DFT results

Calculations on the amorphous phase of Ru30Si45N25 (melt-quenched) with PBEsol (remark: a learned potential made the glass) yield a DOS at EF of 0.28 states/(eV atom). With LDA on PBEsol geometries, we obtain for sulfur atoms randomly occupying aluminum lattice sites in Al3Sc (#221) (2.9 per 100 lattice sites, or 4% of the Al sites) a DOS at EF of 0.36 states/(eV atom). With r2SCAN on PBEsol geometries, we obtain for amorphous W48N12O40 (melt-quenched) (remark: a learned potential made the glass) a DOS at EF of 0.32 states/(eV atom). Calculations on randomly placed Ta atoms on Al sites in RuAl (Pm-3m) (6.1 per 100 lattice sites, or 12% of the Al sites) with LDA on PBEsol geometries yield a DOS at EF of 0.73 states/(eV atom).